Relaxed structures from a DFT study of the reaction O-GaEt2* + H2O2 → O-GaEt(OOH)* + C2H6 (co-reactant's ligand exchange; following O-H* + GaEt3 → O-GaEt2* + C2H6; the grafted Ga is bonded to one O and one OH of the surface) on α-cristobalite SiO2(101) with 4.9 single silanols per nm²

They can include metastable forms, forms that only their symmetry keeps from distorting, and reference structures, such as a clean host or a free molecule. Many lattices were held, and may come from another functional. Learned potentials proposed many of the starting structures, and made any amorphous part.

A slab (2 C, 1 Ga, 21 H, 66 O and 32 Si atoms), relaxed in r2SCAN+rVV10 with the first 40 atoms held:
122
Lattice="12.8567 0 0 -2.0524 12.6918 0 0 0 25" pbc="T T F"
H 7.08 2.814 6
H 3.353 5.987 6
H -0.375 9.16 6
H 8.755 12.333 6
H 1.73 0.184 6.474
H 10.859 3.357 6.474
H 7.132 6.53 6.474
H 3.405 9.703 6.474
O 5.86 1.102 7.332
O 2.133 4.275 7.332
O 11.262 7.448 7.332
O 7.535 10.621 7.332
Si 6.589 2.542 7.355
Si 2.862 5.715 7.355
Si -0.866 8.888 7.355
Si 8.264 12.061 7.355
Si 2.254 0.295 7.843
O 9.267 0.518 7.774
Si 11.383 3.467 7.843
O 5.539 3.691 7.774
Si 7.656 6.64 7.843
O 1.812 6.864 7.774
Si 3.929 9.813 7.843
O 10.941 10.037 7.774
O 0 2.816 7.898
O 9.129 5.989 7.898
O 5.402 9.162 7.898
O 1.675 12.335 7.898
Si 5.232 0.017 8.345
O 2.383 1.84 8.29
Si 1.505 3.19 8.345
O 11.512 5.013 8.29
Si 10.634 6.363 8.345
O 7.785 8.186 8.29
Si 6.907 9.536 8.345
O 4.058 11.358 8.29
O 7.806 2.577 8.414
O 4.078 5.75 8.414
O 0.351 8.923 8.414
O 9.481 12.096 8.414
Si 9.107 1.719 8.857
O 10.407 2.676 8.867
Si 5.379 4.895 8.856
O 6.682 5.849 8.864
Si 1.65 8.064 8.852
O 2.954 9.02 8.865
Si 10.781 11.237 8.856
O -0.775 12.194 8.865
O 5.21 0.651 9.832
O 1.515 3.85 9.811
O 10.648 7.007 9.823
O 6.958 10.188 9.814
O 1.453 7.471 10.341
O 8.925 1.15 10.365
O 5.198 4.353 10.371
O 10.585 10.657 10.351
O 0.075 2.185 11.24
O 9.187 5.35 11.243
O 5.446 8.536 11.19
Si 6.255 9.94 11.232
Si 4.539 0.452 11.289
Si 0.837 3.616 11.25
Si 9.969 6.772 11.261
O 1.699 11.736 11.327
O 5.237 11.163 11.524
O 3.572 1.694 11.637
O -0.2 4.817 11.567
O 8.944 7.979 11.585
Si 9.399 1.363 11.903
Si 5.652 4.58 11.912
Si 1.912 7.714 11.876
Si 11.062 10.868 11.889
O 3.391 7.109 12.134
O -0.336 10.243 12.143
O 10.873 0.783 12.174
O 7.118 3.966 12.19
O 2.043 9.278 12.218
O -1.678 12.439 12.247
O 9.47 2.927 12.29
O 5.774 6.15 12.294
O 5.76 0.476 12.373
Si 12.434 1.142 12.389
O 2.001 3.687 12.365
Si 8.674 4.327 12.399
O 11.124 6.802 12.395
Si 4.926 7.522 12.352
O 7.384 9.959 12.389
Si 1.204 10.652 12.451
Si -0.411 5.929 12.731
Si 8.716 9.099 12.737
Si 5.01 12.277 12.667
O 8.347 0.54 12.841
Si 3.304 2.823 12.784
O 0.864 6.922 12.824
O 9.981 10.1 12.827
O 4.603 3.799 12.862
O -0.157 1.825 13.842
O 5.151 8.302 13.783
O 8.929 5.021 13.851
O 1.46 11.217 13.914
H 4.909 10.459 14.021
O 4.631 11.396 14.038
O -0.763 5.193 14.142
H 6.046 8.22 14.149
O 8.349 8.372 14.149
H 0.761 1.796 14.162
O 2.918 2.182 14.207
H 9.841 4.981 14.177
H -0.354 4.337 14.318
H 8.728 7.5 14.315
H 6.045 1.868 14.544
H 3.599 1.613 14.667
Ga 2.809 11.516 15.105
O 4.755 0.678 15.264
O 6.095 1.262 15.301
H 3.513 9.367 16.187
C 3.221 10.342 16.594
H 5.25 11.068 16.958
H 2.291 10.177 17.148
C 4.31 10.922 17.498
H 4.021 11.896 17.9
H 4.515 10.26 18.345

A slab (2 C, 1 Ga, 21 H, 66 O and 32 Si atoms), relaxed in r2SCAN+rVV10 with the first 40 atoms held:
122
Lattice="12.8567 0 0 -2.0524 12.6918 0 0 0 25" pbc="T T F"
H 7.08 2.814 6
H 3.353 5.987 6
H -0.375 9.16 6
H 8.755 12.333 6
H 1.73 0.184 6.474
H 10.859 3.357 6.474
H 7.132 6.53 6.474
H 3.405 9.703 6.474
O 5.86 1.102 7.332
O 2.133 4.275 7.332
O 11.262 7.448 7.332
O 7.535 10.621 7.332
Si 6.589 2.542 7.355
Si 2.862 5.715 7.355
Si -0.866 8.888 7.355
Si 8.264 12.061 7.355
Si 2.254 0.295 7.843
O 9.267 0.518 7.774
Si 11.383 3.467 7.843
O 5.539 3.691 7.774
Si 7.656 6.64 7.843
O 1.812 6.864 7.774
Si 3.929 9.813 7.843
O 10.941 10.037 7.774
O 0 2.816 7.898
O 9.129 5.989 7.898
O 5.402 9.162 7.898
O 1.675 12.335 7.898
Si 5.232 0.017 8.345
O 2.383 1.84 8.29
Si 1.505 3.19 8.345
O 11.512 5.013 8.29
Si 10.634 6.363 8.345
O 7.785 8.186 8.29
Si 6.907 9.536 8.345
O 4.058 11.358 8.29
O 7.806 2.577 8.414
O 4.078 5.75 8.414
O 0.351 8.923 8.414
O 9.481 12.096 8.414
Si 5.376 4.886 8.848
Si 9.106 1.721 8.851
O 10.408 2.676 8.865
O 6.676 5.849 8.867
Si 1.655 8.066 8.864
O 2.957 9.022 8.863
Si 10.781 11.239 8.855
O -0.774 12.194 8.865
O 5.261 0.683 9.807
O 1.52 3.847 9.817
O 10.663 7.008 9.821
O 6.874 10.178 9.833
O 5.181 4.243 10.319
O 8.918 1.152 10.354
O 1.506 7.519 10.381
O 10.574 10.679 10.357
Si 4.55 0.446 11.228
O 0.041 2.209 11.233
O 9.129 5.399 11.222
Si 9.956 6.793 11.248
O 1.741 11.711 11.202
Si 0.832 3.625 11.253
O 5.415 8.576 11.324
Si 6.227 9.978 11.296
O 3.513 1.65 11.523
O 8.963 8.032 11.545
O -0.175 4.846 11.571
O 5.231 11.196 11.676
Si 9.389 1.411 11.883
Si 5.632 4.488 11.853
Si 1.916 7.766 11.939
Si 11.06 10.903 11.89
O 7.111 3.915 12.146
O 5.732 6.073 12.118
O -0.326 10.304 12.122
O 10.847 0.79 12.164
O 9.515 2.984 12.221
O 3.378 7.155 12.276
O 2.023 9.331 12.301
O -1.695 12.474 12.259
O 5.715 0.527 12.354
Si 12.398 1.168 12.381
O 1.992 3.644 12.383
Si 8.65 4.341 12.361
O 11.095 6.796 12.398
Si 4.951 7.451 12.399
O 7.415 9.998 12.395
Si 1.213 10.73 12.403
Si 3.295 2.738 12.707
Si -0.421 5.949 12.737
Si 8.736 9.125 12.72
O 8.317 0.664 12.843
O 4.578 3.723 12.817
O 0.828 6.969 12.838
O 10.008 10.113 12.843
Si 4.984 12.381 12.751
O -0.214 1.864 13.835
O 8.883 5.024 13.823
O 1.44 11.52 13.783
O 5.395 7.937 13.899
H 3.142 0.994 14.091
O 2.946 1.945 14.088
O -0.766 5.195 14.14
H 6.359 7.94 14.051
O 8.358 8.347 14.108
H 0.7 1.834 14.159
H 9.789 4.972 14.163
O 4.602 11.792 14.228
H -0.404 4.311 14.275
H 8.806 7.51 14.288
H 4.946 10.944 14.71
H 4.883 8.996 15.097
Ga 2.727 11.54 15.106
O 3.191 9.766 15.417
O 4.65 9.787 15.64
H 4.764 1.202 15.992
C 4.667 0.224 16.473
H 3.662 0.192 16.907
H 6.745 0.1 17.125
C 5.739 0.03 17.548
H 3.605 11.744 18.029
H 5.659 0.793 18.328

A slab (2 C, 1 Ga, 21 H, 66 O and 32 Si atoms), relaxed in r2SCAN+rVV10 with the first 40 atoms held:
122
Lattice="12.8567 0 0 -2.0524 12.6918 0 0 0 25" pbc="T T F"
H 7.08 2.814 6
H 3.353 5.987 6
H -0.375 9.16 6
H 8.755 12.333 6
H 1.73 0.184 6.474
H 10.859 3.357 6.474
H 7.132 6.53 6.474
H 3.405 9.703 6.474
O 5.86 1.102 7.332
O 2.133 4.275 7.332
O 11.262 7.448 7.332
O 7.535 10.621 7.332
Si 6.589 2.542 7.355
Si 2.862 5.715 7.355
Si -0.866 8.888 7.355
Si 8.264 12.061 7.355
Si 2.254 0.294 7.843
O 9.266 0.518 7.774
Si 11.383 3.467 7.843
O 5.539 3.691 7.774
Si 7.656 6.64 7.843
O 1.812 6.864 7.774
Si 3.929 9.813 7.843
O 10.942 10.037 7.774
O 0 2.816 7.898
O 9.129 5.989 7.898
O 5.402 9.162 7.898
O 1.675 12.335 7.898
Si 5.232 0.017 8.345
O 2.383 1.84 8.29
Si 1.505 3.19 8.345
O 11.512 5.013 8.29
Si 10.634 6.363 8.345
O 7.785 8.186 8.29
Si 6.907 9.536 8.345
O 4.058 11.358 8.29
O 7.806 2.577 8.414
O 4.078 5.75 8.414
O 0.351 8.923 8.414
O 9.48 12.096 8.414
Si 9.107 1.718 8.857
O 10.408 2.675 8.867
Si 5.379 4.894 8.856
O 6.682 5.849 8.865
Si 1.651 8.065 8.852
O 2.955 9.02 8.865
Si 10.78 11.237 8.854
O -0.776 12.194 8.865
O 5.221 0.67 9.824
O 1.515 3.833 9.822
O 10.652 7.006 9.824
O 6.952 10.187 9.817
O 1.464 7.477 10.345
O 10.573 10.649 10.344
O 8.924 1.145 10.363
O 5.194 4.346 10.366
O 9.193 5.342 11.239
O 5.455 8.523 11.192
Si 6.256 9.93 11.237
O 1.68 11.728 11.23
Si 4.527 0.443 11.266
O 0.044 2.191 11.257
Si 0.838 3.606 11.264
Si 9.972 6.765 11.261
O 5.229 11.14 11.547
O 3.561 1.677 11.641
O -0.177 4.827 11.578
O 8.944 7.971 11.585
Si 9.386 1.357 11.904
Si 5.646 4.566 11.907
Si 1.918 7.73 11.88
Si 11.056 10.864 11.878
O -0.338 10.239 12.119
O 10.855 0.766 12.189
O 7.117 3.96 12.175
O 3.392 7.125 12.16
O 2.047 9.298 12.215
O -1.688 12.435 12.23
O 9.468 2.92 12.289
O 5.771 6.137 12.288
O 5.724 0.431 12.371
Si 12.417 1.131 12.395
O 1.991 3.648 12.39
Si 8.67 4.319 12.391
O 11.124 6.798 12.397
Si 4.937 7.514 12.36
O 7.39 9.954 12.39
Si 1.201 10.676 12.389
Si -0.4 5.942 12.735
Si 8.721 9.093 12.736
Si 4.99 12.268 12.672
O 8.321 0.543 12.836
Si 3.312 2.799 12.799
O 0.863 6.948 12.829
O 9.987 10.091 12.826
O 4.589 3.8 12.853
O 8.928 5.015 13.845
O 5.188 8.279 13.793
O 1.466 11.329 13.812
O -0.169 1.783 13.861
H 6.092 8.199 14.137
O 8.357 8.366 14.15
H 4.965 10.514 14.104
O 4.633 11.43 14.079
H 0.752 1.758 14.17
O 2.94 2.156 14.226
H 9.845 4.983 14.158
O -0.75 5.217 14.153
H 8.735 7.493 14.311
H -0.302 4.388 14.357
H 3.609 1.604 14.714
H 2.815 8.376 15.08
Ga 2.736 11.49 15.105
O 4.804 0.641 15.303
H 1.255 8.897 15.713
C 2.312 8.773 15.966
C 2.942 10.088 16.429
H 6.021 1.46 16.494
O 5.253 0.901 16.674
H 2.377 8.008 16.745
H 4.006 9.965 16.652
H 2.477 10.449 17.353

A slab (2 C, 1 Ga, 21 H, 66 O and 32 Si atoms), relaxed in r2SCAN+rVV10 with the first 40 atoms held:
122
Lattice="12.8567 0 0 -2.0524 12.6918 0 0 0 25" pbc="T T F"
H 7.08 2.814 6
H 3.353 5.987 6
H -0.375 9.16 6
H 8.755 12.333 6
H 1.73 0.184 6.474
H 10.859 3.357 6.474
H 7.132 6.53 6.474
H 3.405 9.703 6.474
O 5.86 1.102 7.332
O 2.133 4.275 7.332
O 11.262 7.448 7.332
O 7.535 10.621 7.332
Si 6.589 2.542 7.355
Si 2.862 5.715 7.355
Si -0.866 8.888 7.355
Si 8.264 12.061 7.355
Si 2.254 0.295 7.843
O 9.267 0.518 7.774
Si 11.383 3.467 7.843
O 5.539 3.691 7.774
Si 7.656 6.64 7.843
O 1.812 6.864 7.774
Si 3.929 9.813 7.843
O 10.941 10.037 7.774
O 0 2.816 7.898
O 9.129 5.989 7.898
O 5.402 9.162 7.898
O 1.675 12.335 7.898
Si 5.232 0.017 8.345
O 2.383 1.84 8.29
Si 1.505 3.19 8.345
O 11.512 5.013 8.29
Si 10.634 6.363 8.345
O 7.785 8.186 8.29
Si 6.907 9.536 8.345
O 4.058 11.358 8.29
O 7.806 2.577 8.414
O 4.078 5.75 8.414
O 0.351 8.923 8.414
O 9.481 12.096 8.414
Si 10.774 11.235 8.845
Si 9.106 1.719 8.852
O 10.41 2.675 8.866
Si 5.381 4.895 8.852
O 6.684 5.848 8.867
Si 1.65 8.07 8.865
O 2.958 9.018 8.864
O -0.776 12.19 8.869
O 5.273 0.616 9.845
O 1.524 3.802 9.841
O 10.664 7.009 9.822
O 6.948 10.182 9.817
O 8.899 1.154 10.348
O 10.514 10.623 10.315
O 5.195 4.339 10.361
O 1.459 7.563 10.392
O 9.236 5.317 11.222
O 5.472 8.513 11.21
Si 6.259 9.931 11.246
Si 4.606 0.366 11.289
O 0.041 2.177 11.3
Si 0.857 3.571 11.288
Si 9.991 6.751 11.258
O 1.721 11.675 11.287
O 3.619 1.618 11.588
O -0.127 4.804 11.623
O 8.947 7.936 11.594
O 5.239 11.142 11.553
Si 11.023 10.813 11.835
Si 9.386 1.344 11.881
Si 5.681 4.559 11.892
Si 1.911 7.77 11.941
O -0.365 10.178 12.005
O 10.849 0.702 12.093
O 7.152 3.956 12.142
O 3.389 7.159 12.166
O -1.695 12.379 12.206
O 9.518 2.907 12.276
O 5.754 6.119 12.295
Si 12.396 1.072 12.382
O 2.032 3.564 12.413
Si 8.709 4.299 12.376
O 11.146 6.784 12.391
Si 4.942 7.514 12.38
O 1.999 9.315 12.412
O 7.409 9.941 12.382
Si 1.118 10.68 12.434
O 5.735 0.359 12.453
Si 3.388 2.746 12.71
Si 8.716 9.06 12.742
O 8.321 0.581 12.824
O 4.64 3.747 12.837
Si -0.387 5.931 12.76
O 9.996 10.048 12.828
Si 5.048 12.214 12.758
O 0.876 6.931 12.864
O 8.939 5.003 13.829
O 5.184 8.246 13.819
O -0.153 1.671 13.857
O 1.082 11.424 13.851
O 3.18 1.958 14.155
H 9.848 4.974 14.163
O -0.761 5.209 14.173
H 6.094 8.225 14.155
O 8.355 8.332 14.153
H 4.9 10.474 14.152
O 4.913 11.44 14.171
H 8.688 7.436 14.286
H -0.34 4.366 14.378
H 0.076 0.951 14.503
H 2.289 2.004 14.55
H -0.807 11.71 14.643
Ga 3.567 0.019 15.075
O -1.258 12.296 15.282
H 5.962 0.6 15.576
O 1.91 0.352 15.868
C 5.11 0.326 16.2
H 3.665 10.948 16.5
H 4.845 1.204 16.798
C 3.385 11.822 17.091
H 2.538 11.543 17.724
H 4.226 12.052 17.751
